Q: What does optB88-vdW//rev-vdW-DF2 give for the reaction Sc(Me-amd)* + H* → Sc* + HMe-amd* on Sc/Si-terminated ScSi(010) (axes c < a < b) (HMe-amd: N,N'-dimethylacetamidine, Me-amd: N,N'-dimethylacetamidinate) (remark: this method puts whole depositions too far uphill; the program warned about an electronic state)?
A: The reaction energy with each species adsorbed separately is 2.29 eV.

Q: What does r2SCAN+rVV10//rev-vdW-DF2 give for the reaction SiF2(CH3)2* → SiF(CH3)2* + F* on Mo(110) (remark: not checked against measurements)?
A: The reaction energy with each species adsorbed separately is -0.69 eV.

Q: What does rev-vdW-DF2//r2SCAN+rVV10 give for the reaction HfCl4 → HfCl3* + Cl* at a full inhibitor layer of isopropanol (bound by iPrOH → C3H7O* + ½ H2; 3.8 per nm²) on clean Ru(0001) surface (1.57 nm² of surface per supercell) (remark: not checked against measurements; the inhibitors move aside, over an unknown barrier)?
A: The energy of the adsorbed products relative to the separated reactants is -1.45 eV.

Q: What does optB88-vdW//r2SCAN+rVV10 give for the reaction Ru(dmbd)(CO)2* + H2 → RuH(CO)2(dmbd·H)* on amorphous Si3N4 with 4.3 NH2 and 4.3 NH per nm², carrying the product of Ru(dmbd)(CO)3 → Ru(dmbd)(CO)2* + CO (1.16 nm² cell) (remark: not checked against measurements; its edge-sharing tetrahedra may be unusually reactive; one patch of a glass that a learned potential made; the slab has a lower form)?
A: The energy of the adsorbed products relative to the separated reactants is 0.17 eV.

Task: estimate the PBE0-D3(BJ) on r2SCAN+rVV10 geometries result for the reaction B-O + H2O → B-OH + H-O of one molecule with one B-O bond in BPSG with an atomic ratio B:P:Si = 3:2:14 (modeled as Si28B6P4O75) (local environment of one typical 1.35 Å bond: 3 O around the attacked B, 1 B and 1 Si around the departing O, with a 142° bond angle at the latter) (remark: the same calculation in r2SCAN+rVV10 missed its lab check on reaction energies; the glass is a bond-switching model).
Answer: reaction energy relative to the gas-phase molecule and the pristine glass (negative = exothermic) -0.12 eV

Task: estimate the r2SCAN+rVV10 result for the reaction Si2H5* → SiH* + SiH4(g) (elimination from an adsorbed fragment; the group's SiH3 leaves with one of its own H atoms) at the two atoms of one dimer (Ge-Si2H5 and Ge-H) on otherwise H-saturated Si(001)(2×1) (slab model with a 2.36 nm² lateral cell) (remark: not checked against measurements).
Answer: ΔE_rxn (separated products) 2.02 eV, energy of reaction to the adsorbed products (desorption not included) 1.90 eV and desorption energy of the gaseous product 0.13 eV

Task: estimate the RPBE//rev-vdW-DF2 result for RhO(CH2CHCH2)* dissociation to Rh(CH2CHCH2)* + O* at the (211) surface of rhodium (remark: this method puts whole depositions too far uphill).
Answer: reaction energy with each species adsorbed separately -0.34 eV

Q: What does rev-vdW-DF2//r2SCAN+rVV10 give for the reaction Si-H* + Ru(dmbd)(CO)3 → Si-Ru(CO)3(dmbd·H)* (Ru(dmbd)(CO)3 = tricarbonyl(2,3-dimethylbutadiene)ruthenium) on H-passivated Si(100)-2×1 with each dimer atom bonded to one H (1.18 nm² of surface per supercell) (remark: not checked against measurements)?
A: The energy of the adsorbed products relative to the separated reactants is -0.20 eV.

Task: estimate the optB88-vdW//rev-vdW-DF2 result for the reaction Al(iPr-amd)(CH3)2* → Al(iPr-amd)(CH3)* + CH3* on Al/Ni-terminated NiAl(110) (iPr-amd: N,N'-diisopropylacetamidinate) (remark: this method puts whole depositions too far uphill).
Answer: reaction energy with each species adsorbed separately -0.21 eV

Q: What does r2SCAN+rVV10//rev-vdW-DF2 give for SiIOCH(CH2N(CH3)2)(CH3)_ad → dmap_ad + SiI_ad at the (111) surface of NiSi2 (Si-terminated) (dmap: 1-dimethylamino-2-propoxide) (remark: not checked against measurements)?
A: The reaction energy with each species adsorbed separately is -0.40 eV.

Task: estimate the HSE06-D3(BJ)//r2SCAN+rVV10 result for the reaction O-H* + SiH2(NEt2)2 → O-SiH2(NEt2)* + HNEt2 (SiH2(NEt2)2 = bis(diethylamino)silane) on methylated amorphous SiO2 (a model of SiOCH), with 2.8 Si-CH3 and 1.4 OH per nm² (1.45 nm² cell) (remark: not checked against measurements; one patch of a glass that a learned potential made; the slab may have a lower form).
Answer: energy of the adsorbed products relative to the separated reactants -1.32 eV, reaction energy including product desorption, relative to the separated reactants -1.03 eV and desorption energy of the gaseous by-product 0.29 eV

Q: What does r2SCAN+rVV10 give for the ligand transfer F* + Hacac → acac* + HF, which hands acac to a top Mg atom (originally bonded to 5 F) on MgF2(110) (1.58 nm² cell) (remark: not checked against measurements; the product has a lower form)?
A: The reaction energy at infinite separation of both reactants and products is 0.54 eV and the product desorption energy is 0.34 eV.

Q: What does HSE06-D3(BJ)//r2SCAN+rVV10 give for the reaction O-[C3H9Si]* + Hf(NMe2)4 → O-Hf(NMe2)3* + [C3H9Si]NMe2 (Hf(NMe2)4 = tetrakis(dimethylamido)hafnium) at a full inhibitor layer of chlorotrimethylsilane (bound by SiMe3Cl + H* → SiC3H9* + HCl; 2.5 per nm²) on a-HfO2 with a surface OH coverage of 6.7 per nm² (1.19 nm² of surface per supercell) (remark: not checked against measurements; one patch of a glass that a learned potential made; other bonds change too)?
A: The energy of the adsorbed products relative to the separated reactants is -0.29 eV and the reaction energy including product desorption, relative to the separated reactants is -0.20 eV.

Q: What does r2SCAN+rVV10//rev-vdW-DF2 give for dissociation of adsorbed CH3Br into CH3* and Br* on Si-terminated NbSi2(10-12) (remark: not checked against measurements)?
A: The reaction energy with each species adsorbed separately is -2.14 eV.

Q: What does optB88-vdW//rev-vdW-DF2 give for the elementary step SiHOH* → OH* + SiH* over the Si termination of hexagonal MoSi2(10-11) (remark: not checked against measurements)?
A: The reaction energy with each species adsorbed separately is -0.25 eV.

Task: estimate the optB88-vdW//r2SCAN+rVV10 result for the reaction Ru(cymene)(chd) → C16H21Ru* + H* (by C-H scission; Ru(cymene)(chd) = (1,3-cyclohexadiene)(p-cymene)ruthenium) on Cu2O(100) with a bridging OH density of 5.6 nm⁻², as a model of the native oxide on Cu (1.43 nm² of surface per supercell) (remark: not checked against measurements).
Answer: energy of the adsorbed products relative to the separated reactants 0.10 eV